First-principles data

| Compound | Theory | Remark | Result |
|---|---|---|---|
| P-4m2 InGaP2(001) [zincblende (100)] on P4/nmm PrOCl(001) | r²SCAN+rVV10 with HSE06 band edges | 4f levels left out | valence band offset of InGaP<sub>2</sub> with respect to PrOCl 2.66 eV; conduction band offset of InGaP<sub>2</sub> with respect to PrOCl -1.45 eV |
| cubic PdCu<sub>3</sub>(100) on top of trigonal Hf<sub>2</sub>N<sub>2</sub>S(01-11) | r²SCAN+rVV10 | - | minimum interfacial distance 2.08 Å; dipole potential step across the interface 0.56 eV |